r2SCAN on r2SCAN+rVV10 geometries predicts that a C atom (in CH3; bonded to 3 H, and to O of the surface) of reacted CH2 (turned into CH3 (with H from the slab, on O)) on α-cristobalite SiO2(101) with 4.9 single silanols per nm² (coverage 0.61 per nm²) (remark: other products may be lower) has a C Bader charge (ground state) of 0.50 e, a net Bader charge of the core-ionized carbon atom, core-hole charge included of -0.58 e and an increase in the adsorbate's Bader electron population with the core hole (an overestimate of the charge transfer) of 0.59.
ωB97X-D3(BJ) gives gaseous CuCl(PH3)⁻ (doublet, anion of: chloro(phosphine)copper) a Cu–Cl interatomic distance of 2.182 angstrom, a Cu–P interatomic distance of 2.232 angstrom and a Cl–Cu–P angle of 161 degrees.
r²SCAN gives an O atom (bonded to 3 In and 1 Zn; 3.98 Å from the defect) at interstitial H (charge -1; as H on metal; nearest metals In at 1.9 Å, In at 2.0 Å, Ga at 2.7 Å, Ga at 2.8 Å and Zn at 3.0 Å) in amorphous InGaZnO4 (cooled at 3 K/ps) (remark: such values missed their lab check; a learned potential made the glass; usually not the lowest form at this charge) an electric quadrupole coupling constant C_Q of the O-17 nucleus of -2.64 MHz and a quadrupolar asymmetry parameter ηQ of 0.85.
transition-state theory on ωB97M-V//r2SCAN+rVV10 predicts that the reaction Cl* + Ge2H6 → H* + GeH2(GeH3)Cl on chlorine-passivated Si0.5Ge0.5(100)-(2×1) surface with a single Cl on every dimer atom (1.22 nm² cell, gas at 10 Pa) (remark: r2SCAN+rVV10 missed its lab check on sticking probabilities; a lower path may exist; a lower, reacted state exists; one random arrangement of the alloy) has a log10 of the net rate per site in s⁻¹ at 150 °C, for this reaction in the absence of competing ones of -14.6, a log10 of the net rate per site in s⁻¹ at 250 °C, for this reaction in the absence of competing ones of -11.8, a log10 of the net rate per site in s⁻¹ at 350 °C, for this reaction in the absence of competing ones of -9.8 and a log10 of the net rate per site in s⁻¹ at 450 °C, for this reaction in the absence of competing ones of -8.4.
PBEsol gives cation-codoped polar orthorhombic ZrO2 containing La (6.25% of cation sites) and Ta (6.25% of cation sites) (stress-free, one quasi-random Zr28La2Ta2O64 cell) a ⟨ε^S⟩, static relative permittivity of 28.3, a static dielectric tensor component ε11 at fixed strain, with 1 along the long axis a of 24.0, an ε22^S (static) of 31.2 and a static dielectric constant along the polar c axis at fixed strain of 29.6.
ωB97M-V//r2SCAN+rVV10 gives the reaction Si-H* + SiCl4 → Si-SiCl3* + HCl (ligand exchange on a hydrogen-ended surface) on Si(100)-(2×1):H, one H per surface dimer atom (1.18 nm² cell) (remark: not checked against measurements) an adsorption energy before reaction (negative if bound) of -0.39 eV, an overall reaction energy, from separated reactants to separated products of 0.41 eV, an energy of reaction from isolated reactants to adsorbed products, before any product desorbs of 0.23 eV and a desorption energy of the gaseous product of 0.18 eV.
r2SCAN+rVV10 gives a vacuum-separated Hf0.5Zr0.5O2 (011) slab containing 12 cation planes and constructed from the non-centrosymmetric orthorhombic structure (space group Pca2_1) (polar axis c, Hf and Zr in alternate planes, 1×2 cell, with 1 × (O²⁻ added on the positive face and O²⁻ taken off on the negative face) per 75 Å² cell) (remark: not checked against measurements) an interlayer relaxation between cation layers 7 and 8 relative to the bulk (numbered from the positive polar surface) of -0.4 %, an interlayer relaxation between cation layers 8 and 9 relative to the bulk (numbered from the positive polar surface) of 0.9 %, an interlayer relaxation between cation layers 9 and 10 relative to the bulk (numbered from the positive polar surface) of -1.3 %, an interlayer relaxation between cation layers 10 and 11 relative to the bulk (numbered from the positive polar surface) of 5.0 % and an interlayer relaxation between cation layers 11 and 12 relative to the bulk (numbered from the positive polar surface) of -9.8 %.
ωB97M-V//ωB97X-D3(BJ) predicts that the gas-phase ion-pair formation e⁻ + Ta(NtBu)Cl → Ta(NtBu)⁺ + Cl⁻ + e⁻ (remark: not checked against measurements; spin-contaminated; a ground state's spin is unsure) has a 0 K thermochemical limit for the reaction of 7.83 eV.
r2SCAN+rVV10 on rescaled rev-vdW-DF2 geometries gives F in place of one Co atom in the top plane of the ferromagnetic Co(0001) surface (F relaxes off the site) (remark: the same calculation in rev-vdW-DF2 missed its lab check on pure metals) an E_sub (F from HF(g) − ½ H2(g), Co to FM bulk Co) of 0.24 eV and a ΔE_seg (this site minus the equivalent site at 4.0 Å depth) of -2.68 eV.
ωB97X-D3(BJ) predicts that gaseous Si(iPr)Cl2⁻ (singlet, anion of: dichloro(isopropyl)silicon) has a centre-to-ligand Si–C distance of 1.941 angstrom, a centre-to-ligand Si–Cl distance of 2.215 angstrom, a C–Si–Cl angle of 96 degrees and an angle Cl-Si-Cl of 98 degrees.
PBE0-D3(BJ)/SMD//B3LYP-D4 gives the aqueous-phase hydrolysis of the Sn-O linkage by water in the Sn(OH)2F-OSn(OH)3 cluster representing SnO2 (3 further explicit waters, in pure water, hydrolysis) (remark: this method missed its lab check; the change with temperature is unreliable; the metal has fewer neighbors than in many solids, so may react far more easily than its film; the metal may hold too few waters; ωB97M-V's barriers on metals are below measured ones; forms with a further bridge, which can be much lower, were left out) a log₁₀(k_TST/s⁻¹) per bond (pure H₂O, 80 °C) of 7.0 and a log₁₀(k_TST/s⁻¹) per bond (pure H₂O, 160 °C) of 8.0.
B2GP-PLYP-D3(BJ)//ωB97X-D3(BJ) predicts that gaseous Rh(CO)2 (name: dicarbonylrhodium) (remark: not checked against measurements; a ground state's spin is unsure) has an adiabatic ionization potential of 7.98 eV.
r2SCAN+rVV10//rev-vdW-DF2 predicts that the reaction 2 RuCl4(g) + 17/3 SiH3N(CH3)2(g) → Ru2Si3(s) + 8/3 SiHCl3(g) + 17/3 CH3NCH2(g) + 10 H2(g) (remark: this method missed its lab check, putting depositions too far uphill) has a ΔE_rxn (electronic) of -4.89 eV, a Gibbs free energy of reaction at 200 °C and 1 bar partial pressure of each gas of -12.05 eV, a Gibbs free energy of reaction at 300 °C and 1 bar partial pressure of each gas of -13.29 eV and a Gibbs free energy of reaction at 400 °C and 1 bar partial pressure of each gas of -14.54 eV.
r2SCAN+rVV10 gives a C atom (in C2H5S; bonded to 3 H and C) of the adsorbed product of the step EtSH → SEt* + H* (EtSH dissociates at a bond to H) on bare Mo(110) (coverage 0.89 per nm²) (remark: the product may have lower forms) a C-H bond distance of 1.09 angstrom, a bond distance R(C–C) of 1.51 angstrom and a Δz above the uppermost heavy atom of the adsorbate-free surface of 3.9 angstrom.
r2SCAN+rVV10 gives a vacuum-separated ZrO2 (001) slab containing 2 cation planes and constructed from the non-centrosymmetric orthorhombic structure (space group Pca2_1) (polar axis c, with 1 × (OH⁻ added on the positive face and H⁺ added on the negative face) per 27 Å² cell) (remark: not checked against measurements; it may have no barrier to the lower form; only metastable) a polar displacement in the middle of the film as a fraction of the bulk value, along the bulk displacement direction of 116 %, an absolute in-plane polar displacement of the cations with respect to the anions at mid-film of 0.075 angstrom and a polar displacement of cations relative to anions at the film center, toward the positive surface of 0.335 angstrom.
r²SCAN gives Mg2Ni3Si (R-3m, #166) (remark: not checked against measurements) a ρλ along the a axis at constant λ of 27.8 ×10⁻¹⁶ Ω m², a product of bulk resistivity and electron mean free path for current along c, with constant mean free path of 8.89 ×10⁻¹⁶ Ω m² and a direction-averaged ρ₀λ product (constant mean free path approximation) of 16.3 ×10⁻¹⁶ Ω m².